Task: estimate the DFT-PBEsol result for AsTe (F$\bar{4}$3m, cubic).
Answer: energy of formation 0.47 eV per atom

Q: What does MS2 give for TaMoSe3Te (P3m1) (remark: doubtful: it includes the strain energy of another functional's geometry)?
A: The energy of formation is -0.59 eV per atom.